Calculated properties

| Compound | Space group | System | Theory | Ea for Cu diffusion (perfect lattice, DFT-corrected MLIP-MD) [eV] |
|---|---|---|---|---|
| Cu2Se | C2/c | element: Cu, temperature: 600, vacancies: 0 | PET-MAD corrected by r2SCAN, by classical dynamics | 0.22 |